First-principles data

DFT-r2SCAN predicts that glassy Co67B11Fe11Zr11 (remark: a learned potential made the glass; the density missed its lab check) has a mean coordination by solid-angle shells of 12.280 and a mean bond length by solid-angle shells of 2.552 Å. DFT-r2SCAN predicts that amorphous CoZrAlSi (atomic ratio Co:Zr:Al:Si = 74:11:10:5) (remark: a learned potential made the glass; the density missed its lab check) has a mean coordination by solid-angle shells of 12.435 and a mean bond length by solid-angle shells of 2.604 Å. DFT-r2SCAN gives amorphous NiMoN (atomic ratio Ni:Mo:N = 76:14:10) (remark: a learned potential made the glass; the density missed its lab check) a mean coordination by solid-angle shells of 11.427 and a mean bond length by solid-angle shells of 2.485 Å. DFT-r2SCAN gives amorphous Fe76B15Zr9 (remark: a learned potential made the glass; the density missed its lab check) a mean coordination by solid-angle shells of 12.155 and a mean bond length by solid-angle shells of 2.563 Å.